{"formula": "tetragonal MgTiCu₄In₂", "sg": "No. 123", "case": "substitutional scandium impurity at the titanium site, substituted fraction x = 1/4", "xc": "r2SCAN", "substitution energy E_sub [eV]": -0.65}
{"formula": "hexagonal SrGaSi", "sg": "No. 187", "case": "substitutional zinc impurity at the gallium site, substituted fraction x = 1/8", "xc": "PBEsol", "density of states N(E) averaged over approximately E_F ± 0.4 eV [states/eV per atom]": 0.353}
{"formula": "KLiCrO4", "sg": "I-4", "xc": "HSE06", "ΔH_f [eV per atom]": -1.85}
{"formula": "triclinic Mo₃VS₃Te₅", "sg": "No. 1", "case": "neutral tellurium vacancy defect (site 4 of 5), 24-atom host supercell, chemical potentials taken from the elemental phases", "xc": "r2SCAN+rVV10", "formation energy E_f [eV]": 1.94}
{"formula": "monoclinic Ni₂AlP", "sg": "No. 14", "xc": "r2SCAN", "ΔH_f [eV per atom]": -0.57}
{"formula": "orthorhombic LiRuO₃", "sg": "No. 62", "case": "(001)-oriented surface, 10.0 Å thick film", "xc": "BEEF-vdW", "work function φ [eV]": 6.00}
{"formula": "tetragonal Rb₂NaScBr₆", "sg": "No. 87", "case": "substitutional iodine impurity at the bromine site (2-fold site), substituted fraction x = 1/30", "xc": "HSE06", "substitution energy E_sub [eV]": 0.66}
{"formula": "monoclinic Sn₂TiPtS₄Te₄", "sg": "No. 8", "xc": "PET-MAD-S 1.6 (machine-learned potential)", "ΔH_f [eV per atom]": -0.53}
{"formula": "ZrTiB4", "sg": "P6/mmm", "xc": "SevenNet-l3i5 (machine-learned potential)", "cell volume per atom [Å^3/atom]": 9.5}
{"formula": "tetragonal Ba₃MgAg₂", "sg": "No. 123", "case": "(110)-oriented surface, 11.4 Å thick film", "xc": "r2SCAN+SOC", "remark": "doubtful: it includes the strain energy of another functional's geometry", "surface energy σ [J/m^2]": 0.42}
{"formula": "ScZr4N4", "sg": "I4/m", "xc": "PET-MAD-S 1.6 (machine-learned potential)", "bulk modulus B_0 [GPa]": 191}
{"formula": "tetragonal Y₄AgZn", "sg": "No. 123", "xc": "PET-OMAD-S (machine-learned potential)", "cell volume per atom [Å^3/atom]": 25.5}
{"formula": "orthorhombic silver potassium carbonate (KAgCO₃)", "sg": "No. 73", "case": "substitutional fluorine impurity at the oxygen site (4-fold site), substituted fraction x = 1/12", "xc": "r2SCAN", "M_tot per cell [μ_B]": 1, "highest spin moment of any atom [μ_B]": 0.079}
{"formula": "tetragonal LaCu₂GaGe", "sg": "No. 107", "case": "neutral gallium antisite on the lanthanum site, 25-atom host supercell", "xc": "HSE12s", "density of states N(E) averaged over approximately E_F ± 0.4 eV [states/eV per atom]": 0.302}
{"formula": "cubic TaNi₂Al", "sg": "No. 225", "case": "(110)-oriented surface, 6.3 Å thick film", "xc": "HSE06", "remark": "doubtful: it includes the strain energy of another functional's geometry", "surface energy σ [J/m^2]": 2.28}
{"formula": "Al6P3AsSb2", "sg": "P3m1", "xc": "r2SCAN", "unit cell dimension a [Å]": 4.044, "lattice constant c [Å]": 20.07}